First-principles data

Within DFT-r2SCAN, zirconium disilicide in Cmcm (C49, cell axes c < a < b, shear loading in the (010)[001] system with the other stress components held at zero) is found to have a Zr-Si bond length (most elongated bond of this type) under a shear strain of 15.8% of 3.139 Å, a Zr-Si bond length (most elongated bond of this type) under a shear strain of 17.5% of 3.231 Å, a Zr-Si bond length (most elongated bond of this type) under a shear strain of 19.2% of 3.352 Å and a Zr-Si bond length (most elongated bond of this type) under a shear strain of 21% of 3.492 Å.